tetragonal Ir₅Ni in #123, -2% biaxial strain in the (110) plane by GGA-PBEsol → V/N 13.2 Å³/atom
monoclinic Zr₄Se₃S₅ in #8 by optB88-vdW → hole effective mass (harmonic mean over directions) 0.292 m₀